{"formula": "sodium magnesium gallium telluride NaMg2GaTe4", "sg": "I-42m, #121", "xc": "the study of doping limits (r²SCAN+rVV10, against HSE06's band edges)", "n-type doping limit below the conduction-band bottom [eV]": 0.94}
{"formula": "CdMgSeS", "sg": "P3m1, #156", "xc": "the study of doping limits (r²SCAN+rVV10, against HSE06's band edges)", "n-type doping limit below the conduction-band bottom [eV]": -0.27, "p-type doping limit above the valence-band top [eV]": -0.33}